DFT results

Crystal & Symmetry & System & observed & Method & Remark & Result \\
\hline
Mg$_{4}$I$_{3}$Br$_{5}$ & - & free-standing 2D crystal & - & LDA & - & ionization potential (IP) 6.51 eV \\
CaF2-type nickel disilicide & - & - & formation enthalpy -20.7 kcal/mol, or -0.299 eV/atom (CaF2 type) & SevenNet-0 (machine-learned potential) & - & heat of formation -0.37 eV atom⁻¹ \\
wurtzite indium phosphide & #186 & neutral v$_\text{P}$ center, 36-atom simulation cell & - & TASK & doubtful & total spin magnetic moment of the cell 0.500 μB; largest local spin magnetic moment μ$_{spin}$ 0.042 μB \\
strontium lead telluride (SrPbTe$_{2}$) & #166 & (11$\bar{2}$0)-oriented surface, 4.7 Å thick film & - & CHGNet 0.3.0 (machine-learned potential) & - & E$_{surf}$ 0.23 J m-2 \\
Cd3SSe2 & Cm & neutral Cd vacancy (site 4 of 6), 36-atom cell & - & r2SCAN & doubtful: the moment doesn't fit the electron count, so bands are partly filled on this k-mesh & calculated max. energy gap near E$_{F}$ 1.186 eV; calculated HOMO-LUMO gap 0.000 eV \\
tantalum niobium nitride (TaNbN$_{2}$) & #44 & (100)-oriented surface, 8.7 Å thick film & - & PBE & - & WF 4.28 eV \\
CaN$_{2}$ (calcium diazenide) & #139 & C$_\text{N}$ center, 1 in every 16 substituted & - & LAK & - & DOS within ~0.4 eV of E$_{F}$ 0.440 states/eV per atom \\
WS2 & - & neutral S vacancy in a sheet, 36-atom cell, S-rich & - & PBE & - & ΔE$_{f}$ 2.83 eV \\
B20 PtAl (001) surface & - & 9.7 Å thick film & - & PBEsol & - & avg. NN distance r$_{NN}$ 2.538 Å; slab thickness between the outermost nuclei 8.010 Å; shortest interatomic contact 2.497 Å \\
silver copper oxide (AgCu$_{3}$O$_{2}$) & #166 & - & - & HSE06 & - & calculated E$_{g}$^dir 1.943 eV \\
(11$\bar{2}$0) Ge3 S1 Se1 Te1 surface & #156 & 7.9 Å thick film & - & PBEsol & - & ionization potential (IP) 4.89 eV \\
HfNbSnS6 & P3m1 & neutral Hf vacancy, 36-atom cell, from the pure elements & - & optB88-vdW & doubtful: it includes the strain energy of another functional's geometry & ΔE$_{f}$ 8.76 eV \\
Ag-Au compound AgAu & #123 & - & - & r2SCAN & - & cell volume per atom 17.3 Å3/atom \\
HfSTe & #186 & free-standing 2D crystal, 1-layer & - & PBE & doubtful: it includes the strain energy of another functional's geometry & heat of formation -1.05 eV atom⁻¹ \\
W-Al compound W$_{3}$Al & #71 & - & - & WC & - & DOS within ~0.4 eV of E$_{F}$ 0.617 states/eV per atom \\
HfO2 & Pca21 & (100) surface, 10.4 Å film & - & PW91 & doubtful: the cells may differ in a second way, such as a distortion that only some of them made, so their differences needn't come from the stated change & ionization potential (IP) 7.20 eV \\
zirconium scandium gallium telluride (Zr$_{4}$Sc$_{2}$GaTe$_{2}$) & #38 & - & - & SCAN & doubtful: it includes the strain energy of another functional's geometry & ΔE$_{mix}$ vs. P$\bar{6}$2m Sc$_{6}$GaTe$_{2}$ and P$\bar{6}$2m Zr$_{6}$GaTe$_{2}$ -19.47 meV/atom \\
Bi$_{3}$SbSe$_{3}$Te$_{3}$ & #1 & Sn$_\text{Bi}$ center (site 1 of 3), 1 in every 9 substituted & - & LDA & doubtful: it includes the strain energy of another functional's geometry & substitution energy E$_{sub}$ 0.11 eV \\
Hf$_{2}$SnZrSi$_{4}$O$_{16}$ & #71 & - & - & PBE & - & average distance between Zr and its 6 nearest neighbours 2.077 Å \\
Al$_{2}$Ga$_{2}$GeO$_{8}$ (001) surface & #12 & 22.9 Å thick film & - & PBEsol & - & E$_{surf}$ 1.55 J m-2 \\
Bi$_{2}$O$_{2}$Te (bismuth oxytelluride) & - & film with its surfaces parallel to the (101) planes, approximately 8 Å thick, indexed in the ordered unit cell, with Sb on the outermost Bi sites & - & HSEsol & - & calculated band gap 1.43 eV \\
Mo$_{2}$Ti$_{2}$CN & #119 & neutral v$_\text{N}$ center, 30-atom simulation cell & - & r2SCAN & - & DOS within ~0.4 eV of E$_{F}$ 0.665 states/eV per atom \\
ZrO$_{2}$ (zirconium dioxide) & #137 & Cl$_\text{O}$ center, 1 in every 16 substituted & - & PBE & doubtful: the run may have ended in a false, metastable or unconverged electronic or spin state & total spin magnetic moment of the cell 0.001 μB; largest local spin magnetic moment μ$_{spin}$ 0.000 μB \\
tiemannite (mercury selenide) & - & (110)-oriented surface, 11.1 Å thick film & - & PBE & - & E$_{surf}$ 0.14 J m-2 \\
CaCuP & P63/mmc & - & - & PBE & doubtful & DOS within ~0.4 eV of E$_{F}$ 0.119 states/eV per atom \\
Ba$_{4}$KCsAs$_{2}$Br$_{4}$ & #44 & - & - & PBE & - & heat of formation -1.64 eV atom⁻¹ \\
YBi2SbS6 & Cm & sheet, 1 layer & - & PBE+D3(BJ) & - & cleavage energy 0.33 J m-2 \\
wurtzite zinc selenide (10$\bar{1}$0) surface & - & 7.0 Å thick film & ZnSe (F-43m): electron affinity 4.09 eV (approximate value) & HSE06@PBE & - & electron affinity 3.52 eV \\
GeIn2Te4 & - & Cl substituting for Te (6-fold site) in a sheet, 25% Cl & - & r2SCAN & doubtful & WF 4.41 eV \\
AlIn$_{2}$AsSb$_{2}$ & #156 & neutral H$_\text{i}$ center, biaxially strained by +2% in the (0001) plane (ordered-cell indices), supercell of 24 atoms, chemical potentials of the pure elements & - & PBEsol & doubtful & ΔE$_{f}$ 1.00 eV \\
Si5C3Ge2 & R3m & neutral C-on-Si antisite (site 5 of 5), 30-atom cell, from the pure elements & - & revPBE & doubtful: it includes the strain energy of another functional's geometry & ΔE$_{f}$ 3.42 eV \\
iridium palladium nickel germanide (IrPd$_{2}$NiGe$_{2}$) & #129 & (100)-oriented surface, 7.4 Å thick film & - & PBE & - & WF 4.69 eV \\